Simulation summary

VMo (space group #65) / DFT-r2SCAN / bulk modulus B0: 234 GPa
Ti3RhP2 (space group #115) / DFT-r2SCAN / bulk modulus B0: 184 GPa
YVSbO6 (space group #9) / r2SCAN+U / bulk modulus B0: 159 GPa
DyCuW2O8 (space group #2) / DFT-r2SCAN / bulk modulus B0: 99 GPa